* low-density amorphous InGaZnO₄ (4.75 g/cm³), Ga atom (neighbours O at 1.81, 1.83, 1.86 and 1.94 Å; nearest metal Zn at 2.90 Å; 2.38 Å from the defect) at interstitial H (charge +1; as a hydroxyl; nearest metals Ga at 2.4 Å, Ga at 2.6 Å, Zn at 2.7 Å, Zn at 2.9 Å and In at 3.2 Å): DFT (r2SCAN) (remark: not checked against measurements; a learned potential made the glass; without the cell's charged background, about 0.2 eV higher per unit of positive charge; with the core hole its sign may differ) ΔE_B(Ga 1s, initial state) with respect to the pristine-film Ga average 0.33 eV, defect-induced initial-state shift in the Ga 1s binding energy of the same atom 0.54 eV